| formula | space group | system | method | remark | surface energy [J/m^2] |
|---|---|---|---|---|---|
| Zr2FeIn | P4/mmm | (110) surface, 4.4 Å film | r²SCAN | doubtful | 1.49 |
| GaHf₂N | P6₃/mmc, No. 194 | (10-10) slab, 5.5 Å slab | PET-MAD-S 1.6 (machine-learned potential) | - | 2.27 |
| CsPb2F5 | I4/mmm | (100) surface, 9.4 Å film | HSE06 | doubtful: the cells may differ in a second way, such as a distortion that only some of them made, so their differences needn't come from the stated change | 0.10 |
| ZrTe2 | C2/m | (001) surface, 14.5 Å film | HISS | doubtful: it includes the strain energy of another functional's geometry | 1.00 |
| AlBiS2 | P2/c | (001) surface, 11.8 Å film | rev-vdW-DF2 | doubtful: it includes the strain energy of another functional's geometry | 0.50 |
| In₂ScN₃ | P-3m1, No. 164 | (10-10) slab, 11.3 Å slab | r²SCAN | - | 2.75 |
| PtScGe | Pnma, No. 62 | (001) slab, 7.4 Å slab | PET-OMat-S (machine-learned potential) | - | 1.47 |
| Al₅Pt₄Rh | P4/m, No. 83 | (110) slab, 9.5 Å slab | MACE-MPA-0 (machine-learned potential) | - | 1.62 |
| Ag₂Pd₆B | Fm-3m, No. 225 | (111) slab, 18.5 Å slab | r2SCAN+SOC | doubtful: it includes the strain energy of another functional's geometry | 1.29 |
| LaBa₃O₄ | I4/mmm, No. 139 | (100) slab, 13.4 Å slab | r2SCAN+D4 | - | 0.46 |
| Pd₄Pt₃Hf | Immm, No. 71 | (010) slab, 6.0 Å slab | PBEsol | - | 2.23 |
| Ag3Cu | P-6m2 | (11-20) surface, 7.0 Å film | r²SCAN | doubtful: the cells may differ in a second way, such as a distortion that only some of them made, so their differences needn't come from the stated change | 1.01 |
| FeLiCs₂Cl₆ | Fm-3m, No. 225 | (110) slab, 14.1 Å slab | r²SCAN | not the ground state | 0.20 |
| Ag₂YBa | P4/mmm, No. 123 | (110) slab, 8.0 Å slab | PET-OMAD-S (machine-learned potential) | - | 0.57 |
| NiCa₂ | Cmcm, No. 63 | (001) slab, 7.9 Å slab | HSE06 | doubtful: it includes the strain energy of another functional's geometry | 0.64 |
| NiPtCo₂Fe₂ | P-3m1, No. 164 | (10-10) slab, 7.0 Å slab | r²SCAN | doubtful: it includes the strain energy of another functional's geometry | 2.34 |
| Pt₃Cs₂Te₄ | Fmmm, No. 69 | (110) slab, 9.0 Å slab | r²SCAN | - | 0.71 |
| GaFe₅ | Cmmm, No. 65 | (100) slab, 7.8 Å slab | HSE06 | doubtful: it includes the strain energy of another functional's geometry | 1.98 |
| Mo₄W₂TaTi₂ | C2/m, No. 12 | (001) slab, 13.4 Å slab | r2SCAN+SOC | doubtful: it includes the strain energy of another functional's geometry | 2.69 |
| SnInCu₂ | Pmmn, No. 59 | (100) slab, 8.2 Å slab | SevenNet-l3i5 (machine-learned potential) | - | 0.71 |
| InZnCsP₂ | C2/m, No. 12 | (010) slab, 6.2 Å slab | r2SCAN+D4+SOC | doubtful: it includes the strain energy of another functional's geometry | 0.60 |
| AlRuMnTi | F-43m, No. 216 | (110) slab, 8.4 Å slab | r²SCAN | doubtful: it includes the strain energy of another functional's geometry | 2.00 |
| ScFe4Si2 | P42/mnm | (001) surface, 5.6 Å film | PET-OMat-S (machine-learned potential) | - | 2.37 |
| AuAsTe | C2/m, No. 12 | (100) slab, 5.9 Å slab | MACE-MPA-0 (machine-learned potential) | - | 0.12 |
| Zn₄HgS₃Se₂ | Imm2, No. 44 | (010) slab, 7.9 Å slab | PBEsol | - | 0.40 |
| Mo₂TaSi₆ | C2/m, No. 12 | (110) slab, 8.5 Å slab | MACE-MPA-0 (machine-learned potential) | - | 2.19 |
| K4CdBi2 | R-3m | (11-20) surface, 9.1 Å film | r2SCAN+SOC | doubtful: it includes the strain energy of another functional's geometry | 0.26 |
| Fe₄Mn₃ | C2/m, No. 12 | (110) slab, 3.8 Å slab | PBEsol | doubtful | 3.05 |
| LuRb₃F₆ | C2/m, No. 12 | (010) slab, 13.1 Å slab | HISS | doubtful: it includes the strain energy of another functional's geometry | 0.25 |
| Zn₃WZr₄ | P4/mmm, No. 123 | (110) slab, 7.1 Å slab | HSE06 | doubtful: it includes the strain energy of another functional's geometry | 1.97 |
| LuLiF₄ | I4₁/a, No. 88 | (101) slab, 9.2 Å slab | HSE06 | doubtful: the cell's symmetry or starting geometry may have kept it from a lower structure | 1.01 |
| RuNiCuAl2 | I4mm | (100) surface, 8.9 Å film | SevenNet-0 (machine-learned potential) | - | 2.02 |